Computed values

An O atom (bonded to 1 Ga and 2 Zn; 3.00 Å from the defect) at an O vacancy holding one H (charge +1; as H on metal; the missing O was bonded to 1 In, 1 Ga and 1 Zn; nearest metals Ga at 1.8 Å, Zn at 2.1 Å, In at 2.4 Å, Zn at 3.0 Å and Ga at 3.5 Å) in glassy InGaZnO$_{4}$ was studied in HSE06 on r2SCAN geometries (remark: such values missed their lab check; a learned potential made the glass; includes a lasting rearrangement of the glass), where its ¹⁷O quadrupole coupling constant (C_Q) equals 4.86 MHz.